First-principles data

We ran DD-PBE0 + transition-state theory with r²SCAN prefactors on one hydrogen atom at an oxygen vacancy site in amorphous InGaZnO₄ with a low density of 5.53 g/cm³ (mean across sites) (remark: a learned potential made the glass; not checked against measurements) and found that its log10 of the lowest-barrier hop's rate per second (charge +1, from H on metal to a hydroxyl, at 100 °C) is -1.8, its log10 of the lowest-barrier hop's rate per second (charge +1, from H on metal to a hydroxyl, at 250 °C) is 2.5 and its log10 of the lowest-barrier hop's rate per second (charge +1, from H on metal to a hydroxyl, at 400 °C) is 4.9.